Migration of the nickel interstitial in α-calcium fluoride (path: the lowest for long-range travel, charge +2) was studied in PBEsol (remark: a rival form or path lies close; not checked against measurements), where its pressure derivative of the migration barrier, dE_m/dP equals 12.2 Å^3.